Calculated properties

When a (010) slab of monoclinic Ba₂SnZn (P2₁/m) (12.0 Å film) is calculated with r2SCAN, the ionization potential is 2.61 eV.
We ran r2SCAN+D3(BJ) on Ra substituting for Rb in RbTlS (R3m) (1 in 12) and found that its net spin moment of the cell is 1 μB and its largest spin moment on one atom is 0.093 μB.
When C at the S position (CS) in 1T-niobium disulphide (5.56% C) is calculated with optB88-vdW, the density of states within about 0.4 eV of the Fermi level is 0.501 states/eV per atom.
We ran r2SCAN on a (110) film of TiRuRhZn (about 8 Å thick, with Ni for the outermost Rh) (remark: doubtful) and found that its density of states within about 0.2 eV of the Fermi level is 0.611 states/eV per atom.
We ran r2SCAN+SOC on Pb at the Ti position (PbTi) (6-fold site) in alpha-titanium aluminum carbide 312 (1 in 24) and found that its substitution energy is 8.99 eV.
When a neutral vacant Sc site (VSc) in tetragonal In₃N₆Sc₂Y (P4/mmm) (48-atom cell) is calculated with r2SCAN (remark: doubtful: the moment doesn't fit the electron count, so bands are partly filled on this k-mesh), the theoretical widest gap near the Fermi level is 0.797 eV and the theoretical gap between filled and empty levels is 0.000 eV.
When Ga at the B position (GaB) in orthorhombic BPd₂ (Pnnm) (1 in 8) is calculated with optB88-vdW (remark: doubtful: it includes the strain energy of another functional's geometry), the substitution energy is 0.42 eV.
When trigonal Ge₂In₂O₈Sr (P-3) is calculated with rev-vdW-DF2, the hole mass (harmonic mean over directions) is 6.462 m_e.
We ran r2SCAN on a nanosheet of Sb₄Se₃Te₃ (remark: doubtful) and found that its ionization potential is 5.33 eV.
When Se at the As position (SeAs) in monoclinic AsIn₄NP₂ (Pm) (1 in 4) is calculated with r2SCAN, the lattice constant a is 7.011 Å, the lattice constant b is 4.055 Å, the lattice constant c is 7.076 Å, the mean distance from the doped site to its 4 nearest neighbours is 2.702 Å and the change in volume per atom is 0.478 %.
We ran LDA on orthorhombic AsCuSe (Pnma) and found that its density of states within about 0.4 eV of the Fermi level is 0.158 states/eV per atom.
When Al at the Cd position (AlCd) in chalcopyrite cadmium tin arsenide (1 in 8) is calculated with r2SCAN+SOC (remark: doubtful), the substitution energy is -0.13 eV.
When the (100) surface of Cr3NAs (I4/mcm) (5.3 Å film) is calculated with SevenNet-0 (machine-learned potential), the surface energy is 1.39 J/m².
When a (10-10) slab of hexagonal Cu₃Pd (P6₃/mmc) (9.0 Å film) is calculated with HSE06, the work function is 4.77 eV.
When the (100) surface of ScCuSSe (C2/m) (18.6 Å film) is calculated with HSE06, the ionization potential is 5.22 eV.
We ran OFR2 on the (100) surface of NiTi (Pnma) (10.2 Å film) and found that its work function is 3.23 eV.
When orthorhombic CoFeGe₄ (Cmmm) is calculated with PBEsol, the density of states within about 0.4 eV of the Fermi level is 0.497 states/eV per atom, the spin polarisation near the Fermi level is 8.46 % and the largest spin moment on one atom is 0.242 μB.
When a neutral vacant Zr site (VZr) in tetragonal MgPd₉Zr₂ (P4/mmm) (24-atom cell, from the pure elements) is calculated with PBEsol, the defect formation energy is 5.47 eV.
When Y substituting for La in La2Rh2In (P4/mbm) (1 in 12) is calculated with rev-vdW-DF2, the density of states within about 0.4 eV of the Fermi level is 0.656 states/eV per atom.
We ran LDA on a neutral Al vacancy (4-fold site) in Sr2Pt4CuAl3 (P-4m2) (30-atom cell) and found that its density of states within about 0.4 eV of the Fermi level is 0.411 states/eV per atom.
We ran PBEsol on a (100) slab of orthorhombic Ba₂HgSb₂ (Cmc2₁) (4.9 Å film) and found that its ionization potential is 2.76 eV.
When Mg at the Sn position (MgSn) (4-fold site) in tetragonal Ba₂BiPd₄Sn₃ (P-4m2) (1 in 9) is calculated with rev-vdW-DF2, the density of states within about 0.4 eV of the Fermi level is 0.531 states/eV per atom.
When tetragonal Nb₂ScSi₂ (P4/mbm) is calculated with HISS, the density of states within about 0.2 eV of the Fermi level is 0.256 states/eV per atom.
We ran PBEsol on Nb at the Ta position (NbTa) in rhombohedral Co₉MoTaW (R3m) (1 in 4) and found that its substitution energy is 0.23 eV.
We ran HSE06+D3(BJ) on Fe at the Mo position (FeMo) (next to 3 S and 3 Se) in trigonal MoSSe (P3m1) (1 in 12) and found that its theoretical gap between filled and empty levels is 0.000 eV, its net spin moment of the cell is 2 μB and its largest spin moment on one atom is 3.081 μB.
When a neutral vacant S site (VS) (3-fold site) in monoclinic CaRb₂S₄Zn₂ (C2/m) (36-atom cell, from the pure elements) is calculated with r2SCAN, the defect formation energy is 3.62 eV.
When monoclinic PSeY (P2₁/m) is calculated with r2SCAN, the volume is 21.3 Å³ per atom.
When monoclinic Hf₂N₄ScZr (P2/m) is calculated with HSEsol, the density of states within about 0.4 eV of the Fermi level is 0.243 states/eV per atom.
We ran r2SCAN on a (100) slab of monoclinic NiYZn₃ (P2₁/m) (12.1 Å film) and found that its work function is 3.44 eV.
When Mo at the Ru position (MoRu) in cubic Pd₇Ru (Fm-3m) (1 in 4) is calculated with HISS (remark: doubtful: the cells may be in different spin or electronic states, so their differences needn't come from the stated change), the density of states within about 0.4 eV of the Fermi level is 0.425 states/eV per atom.
We ran r2SCAN on a neutral vacant Cl site (VCl) in a sheet of AsClTe (36-atom cell) (remark: doubtful) and found that its ionization potential is 5.65 eV.
When a (010) slab of monoclinic CdMg₂O₄Zn (Cm) (8.3 Å film) is calculated with r2SCAN, the electron affinity is 3.68 eV.